Calculated properties

orthorhombic niobium bromide NbBr3 (Pmmn, orthorhombic) by r2SCAN+D4 -> E_f -1.1 eV/atom
monoclinic LaYH4Cl2 (Pm, monoclinic) by r2SCAN+rVV10 -> cell volume per atom 16 Å3/atom
tetragonal SrCa2Tl intermetallic (I-4, tetragonal) by PBE -> ρ 3.99 g/cm^3, energy relative to the most stable decomposition products 35 meV atom⁻¹, atomization energy per atom 2.10 eV/atom, electronic density of states at the Fermi level N(EF) 0.93 per eV per atom
monoclinic nickel iron sulfide NiFeS4 (P21/c, monoclinic) by a study of an altermagnet's splitting in HSE06 (with r2SCAN's k-mesh correction) (remark: from a coarse k-mesh) -> HSE06-calculated average altermagnetic (AM) splitting of opposite-spin bands 0.047 eV
tetragonal indium titanium bromide In2TiBr6 (I4/m, tetragonal) by DD-r2SCANH with spin-orbit coupling -> theoretical energy band gap 2.0 eV
KNaMg2F6 (Fm-3m) by r2SCAN+U -> E_f -3.5 eV/atom
cubic NiSiP (P213, cubic) by PBE -> E_f -0.2 eV/atom
perovskite YRuO3 by r2SCAN -> maximum altermagnetic spin splitting 0.12 eV, mean altermagnetic band splitting 0.016 eV, E(lowest non-altermagnetic order) − E(lowest altermagnetic order) 6.6 meV per magnetic atom